Simulation summary

Crystal & Space group & Functional & Result \\
\hline
LiSrLa$_{3}$FeO$_{8}$ & #38 & r2SCAN+U shifted to the HSE06 gap & RI (long-wavelength limit) 2.14; electronic dielectric constant 4.57; RI at 589 nm 2.21; optical anisotropy Δn in the long-wavelength limit 0.053; 589 nm birefringence 0.075; constringence 19 \\
BaSrPdF$_{6}$ & #41 & r2SCAN shifted to the HSE06 gap & RI (long-wavelength limit) 1.55; electronic dielectric constant 2.41; RI at 589 nm 1.57; optical anisotropy Δn in the long-wavelength limit 0.032; 589 nm birefringence 0.035; constringence 62 \\
CaPu$_{2}$B$_{10}$O$_{19}$ & #5 & r2SCAN shifted to the HSE06 gap & RI (long-wavelength limit) 1.67; electronic dielectric constant 2.80; RI at 589 nm 1.69; optical anisotropy Δn in the long-wavelength limit 0.044; 589 nm birefringence 0.046; constringence 76 \\
RbNaHfF6 & P-31c & r2SCAN shifted to the HSE06 gap & RI (long-wavelength limit) 1.38; electronic dielectric constant 1.90; RI at 589 nm 1.39; optical anisotropy Δn in the long-wavelength limit 0.007; 589 nm birefringence 0.007; constringence 91 \\
potassium uranium bromide (K3UBr6) & No. 14 & r2SCAN+U shifted to the HSE06 gap & RI (long-wavelength limit) 1.72; electronic dielectric constant 2.94; RI at 589 nm 1.76; optical anisotropy Δn in the long-wavelength limit 0.006; 589 nm birefringence 0.008; constringence 18 \\
Li2AgSb & F-43m & r2SCAN shifted to the HSE06 gap & RI (long-wavelength limit) 3.81; electronic dielectric constant 14.6; RI at 589 nm 4.35; photon energy at which the direct absorption coefficient reaches 1 μm⁻¹ 0.93 eV; calculated absorption edge offset above E$_{g}$ 0.09 eV; photon energy at which the direct absorption coefficient reaches 10 μm⁻¹ 1.52 eV \\
manganese hexafluorozirconate & #148 & r2SCAN+U shifted to the HSE06 gap & RI (long-wavelength limit) 1.45; electronic dielectric constant 2.11; RI at 589 nm 1.46; optical anisotropy Δn in the long-wavelength limit 0.002; 589 nm birefringence 0.002; constringence 63 \\
Tl3I2Cl & C2/c & r2SCAN shifted to the HSE06 gap + SOC & RI (long-wavelength limit) 2.39; electronic dielectric constant 5.71; RI at 589 nm 2.64; optical anisotropy Δn in the long-wavelength limit 0.011; 589 nm birefringence 0.019; photon energy at which the direct absorption coefficient reaches 1 μm⁻¹ 2.43 eV \\